{"formula": "α-cristobalite SiO2(101) with 4.9 Q3 silanols (single Si-OH) per nm²", "case": "reaction O-Co(EtCp)* + H2O → O-Co(OH)* + EtCpH (co-reactant's ligand exchange; following O-H* + Co(EtCp)2 → O-Co(EtCp)* + EtCpH; the grafted Co is bonded to one O and one OH of the surface), 1.63 nm² cell", "xc": "RPBE//r²SCAN+rVV10", "remark": "not checked against measurements; its electronic state is in doubt", "adsorption energy of the reactant before it reacts (negative values mean binding) [eV]": -0.67}
{"formula": "hydroxylated wurtzite ZnO(10-10) with 3.0 terminal OH, 3.0 bridging OH and 3.0 H2O per nm²", "case": "reaction O-H* + ZnEt2 → O-ZnEt* + C2H6 (first ligand exchange), 1.34 nm² cell", "xc": "r²SCAN+rVV10", "remark": "not checked against measurements", "adsorption energy of the reactant before it reacts (negative values mean binding) [eV]": -0.84, "net reaction energy including product desorption, from separated reactants to separated products [eV]": -1.60, "reaction energy for the lowest-energy site found, between separated reactants and separated products [eV]": -1.86, "ΔE_rxn from the separated reactants to the adsorbed products, prior to desorption [eV]": -1.91, "energy cost of desorbing the gaseous product from the surface [eV]": 0.31}
{"formula": "otherwise hydrogen-covered silicon (001)-(2×1) surface with SB steps in the rebonded configuration", "case": "reaction Ge2H6(g) → Ge2H5* + H* (dissociative adsorption) at the two atoms of the upper terrace's last dimer (bare Si and bare Si), 4.73 nm² cell", "xc": "r²SCAN+rVV10", "remark": "not checked against measurements", "adsorption energy of the reactant before it reacts (negative values mean binding) [eV]": -0.38, "overall reaction energy, from the separated reactants to the product [eV]": -2.56}
{"formula": "half-SH, half-H terminated Ge(100)-(2×1) surface (one of each per dimer, every SH on the same side of the row)", "case": "etch step (*Ge)2(*GeH)Ge(SH) + HCl(g) → (*Ge)(*GeH)GeCl(SH) + *GeH (HCl breaking the Ge-Ge back bond), at a site where one Ge atom starts bonded to S at 2.26, Ge at 2.45, Ge at 2.46, Ge at 2.50 Å, 1.28 nm² cell", "xc": "RPBE//r²SCAN+rVV10", "remark": "not checked against measurements", "ΔE_ads before reaction (negative if bound) [eV]": 0.19, "reaction energy ΔEr from the isolated reactants to the product [eV]": 0.93, "reaction energy relative to the separated reactants, at the most favorable site found [eV]": 0.87}
{"formula": "Si0.5Ge0.5(100)-2×1 with one H saturating the dangling bond of each dimer atom", "case": "etch step (*GeH)(*Si)2Si(OH) + H2O(g) → (*GeH)(*Si)Si(OH)2 + *SiH (H2O breaking the Si-Si back bond), at the Si that starts bonded to O at 1.66, Si at 2.35, Si at 2.36 and Ge at 2.47 Å, whose 2.36 Å bond breaks, 1.22 nm² cell", "xc": "r²SCAN+rVV10", "remark": "not checked against measurements; one random arrangement of the alloy", "ΔE_ads prior to reaction (< 0 when bound) [eV]": -0.51, "energy of the product state with respect to the non-interacting reactants [eV]": -0.50}
{"formula": "hydroxylated monoclinic HfO2(-111), with 2.3 terminal OH and 2.3 bridging OH per nm²", "case": "reaction O-H* + AlBr3 → O-AlBr2* + HBr (first ligand exchange), 1.31 nm² cell", "xc": "r²SCAN+rVV10", "remark": "not checked against measurements; other bonds change too; that state lies past the path's highest saddle", "ΔE_ads of the pre-reaction complex (negative when bound) [eV]": -3.32}
{"formula": "bare rutile SnO2(110)", "case": "reaction Hf(NMe2)4 → Hf(NMe2)3* + NMe2* (dissociative adsorption), 1.29 nm² cell", "xc": "rev-vdW-DF2//r²SCAN+rVV10", "remark": "not checked against measurements; an electron probably moves on adsorption; charge probably enters the slab's conduction band, so it's sensitive to the k-mesh and method; sensitive to the slab's thickness; the surface has already gained unpaired spins", "adsorption energy of the reactant before it reacts (negative values mean binding) [eV]": -4.11}
{"formula": "β-Si3N4(0001) with 6.0 NH2 and 6.0 NH per nm²", "case": "reaction N-Ti(NH2)(NMe2)2* + NH3 → N-Ti(NH2)2(NMe2)* + HNMe2 (co-reactant's ligand exchange; following N-H* + Ti(NMe2)4 → N-Ti(NMe2)3* + HNMe2 and then N-Ti(NMe2)3* + NH3 → N-Ti(NH2)(NMe2)2* + HNMe2; the grafted Ti is bonded to one NH of the surface), 1.50 nm² cell", "xc": "r²SCAN+rVV10", "remark": "not checked against measurements", "ΔE_ads of the pre-reaction complex (negative when bound) [eV]": -0.35, "reaction energy after byproduct desorption, relative to the separated reactants [eV]": 0.32, "net energy change from isolated reactants to isolated products at the most favorable site examined [eV]": 0.22, "energy of the adsorbed products relative to the separated reactants, prior to desorption [eV]": 0.22, "ΔE for desorption of the volatile product [eV]": 0.10}
{"formula": "bare AlN (11-20) surface", "case": "reaction B(C2H5)3(g) → B(C2H5)2* + C2H5* (dissociative adsorption; B(C2H5)2 goes to the N atom and C2H5 to the Al atom) at two bonded surface atoms (bare Al and bare N), 1.07 nm² cell", "xc": "RPBE//r²SCAN+rVV10", "remark": "not checked against measurements", "ΔE_ads of the pre-reaction complex (negative when bound) [eV]": -0.23, "ΔE from reactants at infinite separation to product [eV]": -0.38}
{"formula": "F-covered amorphous Al2O3 (7.2 F atoms/nm²)", "case": "ligand transfer F* + Zn(C2H5)2 → C2H5* + ZnF(C2H5), which hands C2H5 to a top Al atom (originally bonded to 2 O and 2 F), 1.11 nm² cell", "xc": "ωB97M-V//r²SCAN+rVV10", "remark": "not checked against measurements; one patch of a glass that a learned potential made; the surface is metastable, as it has a lower form", "ΔE_ads before reaction (negative if bound) [eV]": -0.85, "reaction energy ΔE = E(separated products) − E(separated reactants) [eV]": 0.61, "ΔE_rxn (separated reactants → adsorbed products, before desorption) [eV]": -0.54, "desorption energy of the gaseous reaction product [eV]": 1.15}